Simulation summary

1. Ca2Al3Ge (Pmm2): r2SCAN elastic tensor component C11 130 GPa, elastic tensor component C12 24.4 GPa, elastic tensor component C13 41.8 GPa, elastic tensor component C22 49.3 GPa, elastic tensor component C23 21.4 GPa, elastic tensor component C33 142 GPa
2. Cr1 Cu2 Ni9 (P4/mmm, no. 123): r2SCAN Cr 3d electron count per atom (filled states) 5.1, EF-referenced center of mass of the occupied Cr 3d partial DOS -2.32 eV, Ni 3d electron count per atom (filled states) 8.8, EF-referenced center of mass of the occupied Ni 3d partial DOS -2.08 eV, Cu 3d electron count per atom (filled states) 9.7, EF-referenced center of mass of the occupied Cu 3d partial DOS -3.07 eV